According to r²SCAN+rVV10, the reaction Al-N + NH3 → Al-NH2 + H-N of one molecule with one Al-N bond in amorphous Al3O3N (at one 2.04 Å bond picked for a low transition state, with the attacked Al bonded to 1 O and 3 N, and the leaving N to 4 Al at angles of 107°, 110° and 112° to the bond, with the molecule beside it, before it reacts) (remark: a learned potential made the glass; other bonds change too) has a distance from the attacked Al to the leaving N of 2.09 Å, a distance from the attacked Al to the molecule's N of 3.46 Å, a distance from the molecule's N to the transferred H of 1.02 Å and a distance from the leaving N to the transferred H of 3.49 Å.